{"formula": "monoclinic HfO2", "sg": "P21/c", "case": "Nb on Hf's site next to Sr on Hf's site, charge 0, spin 1/2, about C1 symmetry, nucleus: Nb with 7 O at 1.83 to 2.27 Å, part of the defect, 3.87 Å from the atom with the most spin", "xc": "HSE06", "remark": "transition-metal guests' couplings missed their lab check; this charge is never the stable one", "⁹³Nb HFC principal value (smallest in magnitude) [MHz]": 0.18, "principal component of A(⁹³Nb) with the second-largest absolute value [MHz]": -0.50, "principal component of A(⁹³Nb) with the largest absolute value [MHz]": -0.54, "core contribution to the ⁹³Nb Fermi contact term [MHz]": 0.02}